First-principles data

melt-quenched amorphous Si20.1Sr13.5Al5O61.3 was studied in r²SCAN+rVV10 (remark: a learned potential made the glass), where its mean Born charge (Al) equals 2.58 e, its mean Born charge (O) equals -1.74 e, its mean Born charge (Si) equals 3.03 e and its mean Born charge (Sr) equals 2.40 e.
melt-quenched amorphous Sn14.1Ga11.9In11.2O62.8 was studied in r²SCAN+rVV10 (remark: a learned potential made the glass), where its mean Born charge (Ga) equals 3.03 e, its mean Born charge (In) equals 3.33 e, its mean Born charge (O) equals -2.07 e and its mean Born charge (Sn) equals 4.03 e.
melt-quenched amorphous Al–Si–O–N (22.6 at.% Al, 16.3 at.% Si, 50.1 at.% O and 11 at.% N) was studied in r²SCAN+rVV10 (remark: a learned potential made the glass), where its mean Born charge (Al) equals 2.74 e, its mean Born charge (N) equals -2.10 e, its mean Born charge (O) equals -1.79 e and its mean Born charge (Si) equals 3.14 e.
melt-quenched amorphous Ga18.2Hf18.2O63.6 was studied in r²SCAN+rVV10 (remark: a learned potential made the glass), where its mean Born charge (Ga) equals 3.07 e, its mean Born charge (Hf) equals 4.82 e and its mean Born charge (O) equals -2.25 e.
melt-quenched amorphous GeSeS (atomic ratio Ge:Se:S = 42:30:28) was studied in r²SCAN+rVV10 (remark: a learned potential made the glass), where its mean Born charge (Ge) equals 2.35 e, its mean Born charge (S) equals -1.83 e and its mean Born charge (Se) equals -1.57 e.
Within r²SCAN+rVV10, melt-quenched amorphous Hf16.2Y11.4Al9.2O63.2 (remark: a learned potential made the glass) is found to have a mean Born charge (Al) of 2.89 e, a mean Born charge (Hf) of 4.71 e, a mean Born charge (O) of -2.31 e and a mean Born charge (Y) of 3.82 e.
melt-quenched amorphous Y13.5Zr13.1La10.8O62.6 was studied in r²SCAN+rVV10 (remark: a learned potential made the glass), where its mean Born charge (La) equals 4.15 e, its mean Born charge (O) equals -2.55 e, its mean Born charge (Y) equals 3.78 e and its mean Born charge (Zr) equals 4.84 e.
Within r²SCAN+rVV10, melt-quenched amorphous Ta20.1Ge9.9O70 (remark: a learned potential made the glass) is found to have a mean Born charge (Ge) of 3.89 e, a mean Born charge (O) of -2.25 e and a mean Born charge (Ta) of 5.95 e.
melt-quenched amorphous Ge5Si2Se3 was studied in r²SCAN+rVV10 (remark: a learned potential made the glass), where its mean Born charge (Ge) equals 0.73 e, its mean Born charge (Se) equals -1.91 e and its mean Born charge (Si) equals 1.01 e.
Within r²SCAN+rVV10, melt-quenched amorphous Hf23.6Sc5.5Ti5.1O65.8 (remark: a learned potential made the glass) is found to have a mean Born charge (Hf) of 5.04 e, a mean Born charge (O) of -2.50 e, a mean Born charge (Sc) of 3.86 e and a mean Born charge (Ti) of 4.67 e.
Within r²SCAN+rVV10, amorphous Si92B8 oxynitride with 60% N (remark: a learned potential made the glass) is found to have a mean Born charge (B) of 2.04 e, a mean Born charge (N) of -2.24 e, a mean Born charge (O) of -1.88 e and a mean Born charge (Si) of 3.26 e.
amorphous Zr76Y24 oxide was studied in r²SCAN+rVV10 (remark: a learned potential made the glass), where its mean Born charge (O) equals -2.55 e, its mean Born charge (Y) equals 3.94 e and its mean Born charge (Zr) equals 5.05 e.
Within r²SCAN+rVV10, melt-quenched amorphous B27.2Sr16O56.8 (remark: a learned potential made the glass) is found to have a mean Born charge (B) of 2.09 e, a mean Born charge (O) of -1.68 e and a mean Born charge (Sr) of 2.45 e.
melt-quenched amorphous Al–Zr–O–N (39.9 at.% Al, 3.9 at.% Zr, 33.1 at.% O and 23 at.% N) was studied in r²SCAN+rVV10 (remark: a learned potential made the glass), where its mean Born charge (Al) equals 2.71 e, its mean Born charge (N) equals -2.42 e, its mean Born charge (O) equals -2.10 e and its mean Born charge (Zr) equals 4.41 e.
melt-quenched amorphous La22.6Zr14.5O62.9 was studied in r²SCAN+rVV10 (remark: a learned potential made the glass), where its mean Born charge (La) equals 4.18 e, its mean Born charge (O) equals -2.65 e and its mean Born charge (Zr) equals 4.97 e.
Within r²SCAN+rVV10, melt-quenched amorphous Sn14.1In13Ga10O62.8 (remark: a learned potential made the glass) is found to have a mean Born charge (Ga) of 3.04 e, a mean Born charge (In) of 3.36 e, a mean Born charge (O) of -2.09 e and a mean Born charge (Sn) of 4.05 e.